{"compound": "monoclinic intermetallic Ca₃Mg₇Ag₄", "space_group": "C2/m, #12", "system": "neutral magnesium self-interstitial (Mgᵢ), 42-atom cell, from the pure elements", "method": "DFT (PBEsol)", "ΔE_f [eV]": 0.63}
{"compound": "tetragonal Zr₂PdSi₂ (zirconium palladium silicide)", "space_group": "P4/mbm, #127", "system": "neutral antisite palladium on the zirconium sublattice (Pd_Zr), 40-atom cell, from the pure elements", "method": "optB88-vdW", "remark": "doubtful: it includes the strain energy of another functional's geometry", "ΔE_f [eV]": 1.57}
{"compound": "tetragonal intermetallic CrPt₂Al", "space_group": "P4/mmm, #123", "system": "neutral chromium vacancy defect (Vac_Cr), 32-atom cell, from the pure elements", "method": "PET-OMat-S (machine-learned potential)", "ΔE_f [eV]": 0.55}
{"compound": "Ca2RuIr3Si4", "space_group": "P-4m2", "system": "neutral Ru interstitial, 40-atom cell, from the pure elements", "method": "r2SCAN meta-GGA", "remark": "doubtful", "ΔE_f [eV]": 2.99}